Calculated properties

Calculations on the reaction Si2Cl6* → SiCl2SiCl3* + Cl* on Si-terminated NiSi2(111) precovered with 15.6 Ni per nm² (1.15 nm² cell) with RPBE//rev-vdW-DF2 (remark: the saddle is mainly another motion than the bond's breaking) yield an apparent activation energy relative to the gas-phase reactant of 0.90 eV.

Calculations on the reaction Ni(CH2CHCH2)(Cp)* → Ni(CH2CCH2)(Cp)* + H* on Ni-terminated δ-Ni2Si(100) (axes b < a < c) precovered with 7.6 H per nm² (surface cell area 1.05 nm²) with RPBE//rev-vdW-DF2 (remark: the surface itself rearranges; the layer rearranges into a higher form than its reference, and a lower one may exist; only an estimate, as no saddle converged) yield an apparent activation energy relative to the gas-phase reactant of 1.31 eV.

Calculations on the reaction Rh(MeCp)(chd)* → Rh(chd)* + (MeCp)* on Rh(111) precovered with 7.6 CO per nm² (1.57 nm² cell, chd: 1,3-cyclohexadiene) with r2SCAN+rVV10//rev-vdW-DF2 (remark: the same calculation in rev-vdW-DF2 missed its lab check on clean surfaces' barriers; any barrier to entering the layer is left out; the saddle is mainly another motion than the bond's breaking; the slab's lower magnetic state isn't used) yield an apparent activation energy relative to the gas-phase reactant of -2.31 eV.

Calculations on the reaction Ru(acac)2(CO)2* → Ru(CH3C(O)CC(CH3)O)(acac)(CO)2* + H* on Al-terminated RuAl(100) precovered with 14.9 Al per nm² (1.61 nm² cell, acac: acetylacetonate) with r2SCAN+rVV10//rev-vdW-DF2 (remark: the same calculation in rev-vdW-DF2 missed its lab check on clean surfaces' barriers; the layer is metastable) yield an apparent activation energy relative to the gas-phase reactant of -0.17 eV.

With r2SCAN+rVV10//rev-vdW-DF2, we obtain for the reaction MoH2Cp2* → MoHCp2* + H* on Si-terminated tetragonal MoSi2(112) precovered with 3.6 N(CH3)2 per nm² (surface cell area 1.65 nm²) (remark: the same calculation in rev-vdW-DF2 missed its lab check on clean surfaces' barriers; any barrier to entering the layer is left out) an apparent activation energy relative to the gas-phase reactant of 0.04 eV.

With rev-vdW-DF2, we obtain for (CH3)2NNH2* → CH3N(CH2)NH2* + H* on Ru(0001) precovered with 5.9 CH3/nm² (surface cell area 1.02 nm²) (remark: this method missed its lab check on clean surfaces' barriers; any barrier to entering the layer is left out) an apparent activation energy relative to the gas-phase reactant of -0.44 eV.

With RPBE//rev-vdW-DF2, we obtain for the reaction SiHCl3* → SiCl3* + H* on Si-terminated TaSi2(10-12) precovered with 7.9 CH3O per nm² (1.53 nm² cell) (remark: the layer has a lower arrangement that the search missed; the surface itself rearranges; counts from the reactant's rearranged layer; the search may have missed a lower arrangement of the layer; may include a further rebuilding of the surface; the barrier may be too low, as DFT didn't follow the whole path) an apparent activation energy relative to the gas-phase reactant of 1.26 eV.

With RPBE//rev-vdW-DF2, we obtain for Ir(100): SiH3OC(CH3)(CHC(CH3)(O))* -> SiH2OC(CH3)(CHC(CH3)(O))* + H* (remark: it probably has a faster way to split; the saddle is mainly another motion than the bond's breaking) an apparent activation energy relative to the gas-phase reactant of 0.10 eV.

With r2SCAN+rVV10//rev-vdW-DF2, we obtain for the splitting of surface-bound (CH3)2NNH2 into surface-bound CH3N(CH2)NH2 and H on the molybdenum (110) surface already carrying 2.3 ethylcyclopentadienyl ligands per square nanometer (surface cell area 1.75 nm²) (remark: the same calculation in rev-vdW-DF2 missed its lab check on clean surfaces' barriers; any barrier to entering the layer is left out) an apparent activation energy relative to the gas-phase reactant of -0.36 eV.

Calculations on the reaction Pt(CH3)2(CO)2* → Pt(CH3)2(CO)* + CO* on Si-terminated PtSi(011) (axes b < a < c) precovered with 5.7 Cl per nm² (1.58 nm² cell) with RPBE//rev-vdW-DF2 yield an apparent activation energy relative to the gas-phase reactant of 1.90 eV.

With r2SCAN+rVV10//rev-vdW-DF2, we obtain for the surface step SiCl3OC(CH3)(CHC(CH3)(O))* → acac* + SiCl3* on the Ni/Si-terminated NiSi(010) surface (axes b < a < c) (acac: acetylacetonate) (remark: the same calculation in rev-vdW-DF2 missed its lab check; the path may rise further; only an estimate, as no saddle converged) an apparent activation energy relative to the gas-phase reactant of -2.38 eV.

With r2SCAN+rVV10//rev-vdW-DF2, we obtain for the cleavage of SiH4* into SiH3* and H* on the (100) face of Co/Si-terminated CoSi predosed with 3.2 Me-amd per square nanometre (1.56 nm² cell, Me-amd: N,N'-dimethylacetamidinate) (remark: the same calculation in rev-vdW-DF2 missed its lab check on clean surfaces' barriers; the layer has a lower arrangement that the search missed; the slab's lower magnetic state isn't used) an apparent activation energy relative to the gas-phase reactant of -0.75 eV.

With rev-vdW-DF2, we obtain for cleavage of AlH(CH3)2* into Al(CH3)2* + H* on an Al3Ta(110) slab terminated by Al and pre-covered by 8.6 CH3O per nm² (surface cell area 1.4 nm²) (remark: this method missed its lab check on clean surfaces' barriers; the layer has a lower arrangement that the search missed; the surface itself rearranges; the layer rearranges into a higher form than its reference, and a lower one may exist; the barrier may be too low, as DFT didn't follow the whole path; any barrier to entering the layer is left out) an apparent activation energy relative to the gas-phase reactant of -0.01 eV.

With RPBE//rev-vdW-DF2, we obtain for the Si2Cl6* → SiCl2SiCl3* + Cl* elementary reaction on Si-terminated IrSi ((011) facet, axes b < a < c) with an Ir precoverage of 19.1 per nm² (surface cell area 1.57 nm²) (remark: the surface itself rearranges; the saddle is mainly another motion than the bond's breaking) an apparent activation energy relative to the gas-phase reactant of 0.98 eV.

Calculations on the reaction Cu(Me-amd)* → Cu* + Me-amd* on Al-terminated θ-CuAl2(001) precovered with 21.9 Cu per nm² (1.46 nm² cell, Me-amd: N,N'-dimethylacetamidinate) with r2SCAN+rVV10//rev-vdW-DF2 (remark: the same calculation in rev-vdW-DF2 missed its lab check on clean surfaces' barriers; the layer has a lower arrangement that the search missed; the barrier may be too high, as the path starts above the reactants' lowest state; the surface itself rearranges; counts from the reactant's rearranged layer; the top may be too high, as its layer is in a higher form than the reactant's; the layer is metastable) yield an apparent activation energy relative to the gas-phase reactant of -4.68 eV.

With r2SCAN+rVV10//rev-vdW-DF2, we obtain for cleavage of SiH3Cl* into SiH3* + Cl* on a NbSi2(10-12) slab terminated by Si and pre-covered by 3.9 N(CH3)2 per nm² (surface cell area 1.53 nm²) (remark: the same calculation in rev-vdW-DF2 missed its lab check on clean surfaces' barriers; the layer rearranges into a higher form than its reference, and a lower one may exist; any barrier to entering the layer is left out; only an estimate, as no saddle converged) an apparent activation energy relative to the gas-phase reactant of -0.17 eV.

Calculations on the reaction TiCpCl3* → TiCl3* + (Cp)* on Al-terminated Al3Ti(110) precovered with 17.1 H per nm² (surface cell area 1.4 nm²) with r2SCAN+rVV10//rev-vdW-DF2 (remark: the same calculation in rev-vdW-DF2 missed its lab check on clean surfaces' barriers; the layer rearranges into a higher form than its reference, and a lower one may exist; the search may have missed a lower arrangement of the layer; the path may rise further; any barrier to entering the layer is left out; only an estimate, as no saddle converged) yield an apparent activation energy relative to the gas-phase reactant of -0.11 eV.

Calculations on the elementary step Al(CH3)2Cl* → Al(CH3)Cl* + CH3* over the Al/Sc termination of Al3Sc(111) after deposition of 16.4 Al atoms per nm² (surface cell area 1.16 nm²) with RPBE//rev-vdW-DF2 (remark: the saddle has no imaginary mode on a rigid slab; the surface itself rearranges) yield an apparent activation energy relative to the gas-phase reactant of -0.35 eV.

With optB88-vdW//rev-vdW-DF2, we obtain for the reaction AlH3(N(CH3)3)* → AlH3* + N(CH3)3* on Al/Ni-terminated NiAl(110) precovered with 3.0 (EtCp) per nm² (1.64 nm² cell) (remark: the same calculation in rev-vdW-DF2 missed its lab check on clean surfaces' barriers; the layer rearranges into a higher form than its reference, and a lower one may exist; any barrier to entering the layer is left out; only an estimate, as no saddle converged) an apparent activation energy relative to the gas-phase reactant of -0.41 eV.

With RPBE//rev-vdW-DF2, we obtain for the reaction RhCl3* → RhCl2* + Cl* on Si-terminated MnP-type RhSi(011) (axes b < a < c) precovered with 15.2 H per nm² (1.58 nm² cell) (remark: the saddle has no imaginary mode on a rigid slab) an apparent activation energy relative to the gas-phase reactant of -1.41 eV and a change in apparent activation energy relative to the clean surface, both measured from the gas phase of 1.47 eV.